DFT results

compound & space group & case & theory & remark & result & experimental value \\
\hline
Mg6ZnO7 & I4/mmm & Ag substituting for Mg (site 3 of 3), 8.33% Ag & r2SCAN & - & unit-cell edge length a 2.984 Å; cell parameter along the c axis 30.20 Å; average of the 6 shortest interatomic distances from the doping site 2.210 Å; atomic volume change ΔΩ/Ω$_0$ 3.051 % & - \\
HfTi$_2$Al$_2$(100) surface & P4/mbm, #127 & 3.7 Å thick & r2SCAN & - & nearest-neighbor distance averaged over all atoms 2.753 Å; z$_{max}$ − z$_{min}$ of the slab's atomic positions 2.179 Å; shortest interatomic distance 2.686 Å & - \\
C$_6$NH$_6$Br$_3$ & P2$_1$/m, #11 & $\mathrm{V_{C}}$[0] (site 6 of 6), 32-atom supercell, elemental reference states & r2SCAN+D4 & doubtful: it includes the strain energy of another functional's geometry & energy of formation 4.1 eV & - \\
rock-salt HfN & Fm-3m & Ce substituting for Hf, 1 in 16 & PBEsol & - & electronic DOS in a window of about ±0.4 eV centered on the Fermi energy 0.340 states/eV per atom & - \\
Te2SeSO8 & Cm & - & r2SCAN & - & volume per atom 15 Å^3/atom & - \\
Hf2VPt & P4/mmm & (110) surface, 9.2 Å film & r2SCAN & - & work function 4.0 eV & - \\
silver aluminium sulfide & P3m1, #156 & - & HISS & - & calculated widest band gap in the vicinity of the Fermi level 3.458 eV; calculated electronic gap between occupied and empty levels 3.458 eV & AgAlS2 (chalcopyrite, I-42d): band gap 3.13 eV \\
MgZnGeSi2O8 & Cm & - & r2SCAN & - & volume per atom 11 Å^3/atom & - \\